r2SCAN+rVV10 gives bis(cyclopentadienyl)dihydridomolybdenum adsorbed on a full inhibitor layer of acetic acid (bound by AcOH + NH2* → C2H3O2* + NH3; 4.3 per nm²), less one molecule per cell, on a-Si3N4 with 4.3 NH2/nm² and 4.3 NH/nm² (1.16 nm² cell) (remark: one patch of a glass that a learned potential made; the slab has a lower form) a nearest-neighbour distance from the molecule's H to inhibitor O of 2.46 Å, a precursor Mo height above the top non-hydrogen atom of the undisturbed layer of 0.9 Å and a Q_Bader(adsorbate) of 0.02 e.